DFT results

compound	symmetry	system	method	remark	result
CaF4H2	Fddd, orthorhombic	(010) facet, 5.0 Å film	hybrid DFT (HSE06)	-	surface energy 0.31 J/m2
CaO8V2Zr	I-4m2, tetragonal	-	DFT-PBEsol	-	bulk modulus 144 GPa
AgCdGaTe2Se	Cc	-	DFT (r2SCAN)	-	energy of formation -0.46 eV/atom
Cu2S5Sb2	C2/m, monoclinic	-	r²SCAN+D3(BJ)	-	energy of formation -0.27 eV/atom
Nb5Ru3	P4/mmm, tetragonal	neutral Nb_Ru defect (site 1 of 2), 32-atom cell, Ru-rich	SevenNet-0 (machine-learned potential)	-	defect formation energy 0.72 eV
AgPt2	P-3m1, trigonal	-	DFT (LDA)	-	density of states within about 0.2 eV of the Fermi level 1.042 states/eV per atom; mean Fermi velocity 4.413 10⁵ m/s
Fe4HfMo	F-43m, cubic	Sc_Hf defect, 1 in 4	DFT (r2SCAN)	-	substitution energy 0.47 eV
Cr4Se8Sn	F-43m, cubic	neutral V_Cr defect, 26-atom cell, from the pure elements	PET-OMat-S (machine-learned potential)	-	defect formation energy 2.26 eV
O6Pb2RuTi	Pm, monoclinic	-	DFT (LDA)	doubtful: it includes the strain energy of another functional's geometry	energy of mixing from PbRuO3 and PbTiO3 in the P21/m structure 33.89 meV/atom
O3RuTi	P21/m, monoclinic	(110) facet, 10.8 Å film	PBEsol+U	-	ionization energy 4.70 eV
Ag4Al6Ca	P-6m2, hexagonal	-	hybrid DFT (HSE06)	-	density of states within about 0.4 eV of the Fermi level 0.246 states/eV per atom
HfSe4Te	C2/m, monoclinic	2D sheet, 1 layer	DFT (LDA)	-	ionization energy 5.90 eV